Compound; Symmetry; Functional; Remark; Result; experimental value
B2 nickel monoaluminide; Pm3̄m; PET-MAD-S 1.6 (machine-learned potential); without LO-TO splitting; highest zone-center phonon frequency 303 cm⁻¹; -
4H-Au; P63/mmc; PET-OMat-S (machine-learned potential); -; bulk modulus 132 GPa; Au (Fm-3m): bulk modulus 173.2 GPa (300 K)
AuAgCl₂; R3m; GGA-PBEsol; -; lowest optical phonon at the zone centre (negative if imaginary) -70.57 cm⁻¹; -
Ta2MoN3; P-6m2; GGA-PBE; -; density of states within about 0.2 eV of the Fermi level 0.391 states/eV per atom; -